DFT results

[GGA-PBEsol] single silicon atom on the (100) face of iridium (remark: not checked against measurements): adatom adsorption energy, E_ads = E(slab+atom) − E(slab) − E(atom) = -7.358 eV
[r2SCAN+rVV10] α-cristobalite SiO2(101) with 4.9 single silanols per nm², band of the bend of OH bonded to Si (the higher in wavenumber of 2 such; one mode per cell) at the reacting site before the step Hf-O-H* + ZnEt2 → Hf-O-ZnEt* + C2H6 (earlier: HfCl4 binds at O-H and loses Cl as HCl, then H2O replaces the grafted group's Cl with OH, releasing HCl (three times)), 1.6 nm² cell (remark: not checked against measurements): IIR per cell (E ⊥ surface) = 35 km/mol